A Hf-site vacancy (V_Hf) in monoclinic hafnia (P2_1/c) (charge -3, spin 1/2, about C1 symmetry, nucleus: Hf with 7 O at 2.06 to 2.22 Å, 3.17 Å from the atom with the most spin) was studied in HSE06 (remark: this charge is never the stable one; the isotropic part lacks core polarization), where its isotropic component of the ¹⁷⁷Hf hyperfine tensor equals -3.53 MHz and its axial part (A∥ − A_iso)/2 of the ¹⁷⁷Hf hyperfine tensor equals -0.12 MHz.